Computed values

## CdTlSb (Pnma)
r2SCAN+rVV10 results
⟨q_Bader⟩(Cd): 0.31 e
⟨q_Bader⟩(Tl): 0.31 e
⟨q_Bader⟩(Sb): -0.62 e

## NaSrB5O9 (P21/c)
r²SCAN results
⟨q_Bader⟩(Na): 0.90 e
⟨q_Bader⟩(Sr): 1.69 e
⟨q_Bader⟩(B): 2.43 e
⟨q_Bader⟩(O): -1.64 e

## ordered MgIn₄.₅Ga₀.₅ (#123)
r²SCAN results
⟨q_Bader⟩(Mg): 1.43 e
⟨q_Bader⟩(In): -0.31 e
⟨q_Bader⟩(Ga): -0.11 e

## Hf2WAl (P4/mmm)
r²SCAN results
⟨q_Bader⟩(Hf): 1.11 e
⟨q_Bader⟩(W): -1.48 e
⟨q_Bader⟩(Al): -0.74 e

## Pm₃AgO₆ (promethium silver oxide) (#2)
r²SCAN results
⟨q_Bader⟩(Ag): 1.12 e
⟨q_Bader⟩(Pm): 2.19 e
⟨q_Bader⟩(O): -1.28 e

## intermetallic Cr₂Pd₄Pt₃ (#12)
r²SCAN results
⟨q_Bader⟩(Cr): 1.10 e
⟨q_Bader⟩(Pd): -0.18 e
⟨q_Bader⟩(Pt): -0.50 e

## intermetallic Ba₃Pd₃In₈ (#71)
r²SCAN results
⟨q_Bader⟩(Ba): 1.23 e
⟨q_Bader⟩(Pd): -0.82 e
⟨q_Bader⟩(In): -0.15 e

## Hf₃Zr₂Ge₄ (hafnium zirconium germanide) (#14)
r²SCAN results
⟨q_Bader⟩(Hf): 1.26 e
⟨q_Bader⟩(Zr): 1.37 e
⟨q_Bader⟩(Ge): -1.63 e

## intermetallic TiPd₂Cu (#123)
r²SCAN results
⟨q_Bader⟩(Ti): 1.56 e
⟨q_Bader⟩(Pd): -0.80 e
⟨q_Bader⟩(Cu): 0.04 e

## Ba₂Sr₃CaS₆ (barium strontium calcium sulfide) (#12)
r2SCAN+rVV10 results
⟨q_Bader⟩(Ba): 1.44 e
⟨q_Bader⟩(Sr): 1.53 e
⟨q_Bader⟩(Ca): 1.55 e
⟨q_Bader⟩(S): -1.50 e

## LaZr4Se8 (R-3m)
r2SCAN+rVV10 results
⟨q_Bader⟩(La): 1.79 e
⟨q_Bader⟩(Zr): 1.89 e
⟨q_Bader⟩(Se): -1.17 e

## K₂Mn₃V₂O₈(CO₃) (#176)
r2SCAN+U results
⟨q_Bader⟩(K): 0.87 e
⟨q_Bader⟩(Mn): 1.60 e
⟨q_Bader⟩(V): 2.26 e
⟨q_Bader⟩(C): 2.36 e
⟨q_Bader⟩(O): -1.22 e

## intermetallic HfTa₂Co₉ (#166)
r²SCAN results
⟨q_Bader⟩(Hf): 1.68 e
⟨q_Bader⟩(Ta): 0.97 e
⟨q_Bader⟩(Co): -0.40 e

## intermetallic MnCu₅Al₆ (#71)
r²SCAN results
⟨q_Bader⟩(Mn): -1.30 e
⟨q_Bader⟩(Cu): -1.40 e
⟨q_Bader⟩(Al): 1.38 e

## intermetallic NiRuIr₂ (#47)
r²SCAN results
⟨q_Bader⟩(Ni): 0.26 e
⟨q_Bader⟩(Ru): 0.30 e
⟨q_Bader⟩(Ir): -0.28 e

## intermetallic Rh₂Be₇ (#63)
r²SCAN results
⟨q_Bader⟩(Rh): -3.12 e
⟨q_Bader⟩(Be): 1.46 e

## Fr3Cu3Ta2S8 (C2)
r2SCAN+rVV10 results
⟨q_Bader⟩(Fr): 0.84 e
⟨q_Bader⟩(Cu): 0.47 e
⟨q_Bader⟩(Ta): 1.97 e
⟨q_Bader⟩(S): -0.98 e

## La₃C₂Br₃ (#20)
r2SCAN+rVV10 results
⟨q_Bader⟩(La): 1.65 e
⟨q_Bader⟩(C): -1.33 e
⟨q_Bader⟩(Br): -0.77 e

## SrSi₂O₅ (#64)
r²SCAN results
⟨q_Bader⟩(Sr): 1.66 e
⟨q_Bader⟩(Si): 3.32 e
⟨q_Bader⟩(O): -1.66 e

## intermetallic MoMnPt₆ (#123)
r²SCAN results
⟨q_Bader⟩(Mo): 1.30 e
⟨q_Bader⟩(Mn): 1.10 e
⟨q_Bader⟩(Pt): -0.40 e

## KAlGe3O8 (Cm)
r²SCAN results
⟨q_Bader⟩(K): 0.87 e
⟨q_Bader⟩(Al): 2.59 e
⟨q_Bader⟩(Ge): 2.54 e
⟨q_Bader⟩(O): -1.39 e

## Hg₅O₄Br₂ (#72)
r²SCAN results
⟨q_Bader⟩(Hg): 0.96 e
⟨q_Bader⟩(O): -0.93 e
⟨q_Bader⟩(Br): -0.54 e

## TlRhBr₆ (thallium rhodium bromide) (#12)
r2SCAN+rVV10 results
⟨q_Bader⟩(Tl): 1.09 e
⟨q_Bader⟩(Rh): 0.73 e
⟨q_Bader⟩(Br): -0.30 e

## RbAtF (I4/mmm)
r2SCAN+rVV10 results
⟨q_Bader⟩(Rb): 0.87 e
⟨q_Bader⟩(At): -0.02 e
⟨q_Bader⟩(F): -0.84 e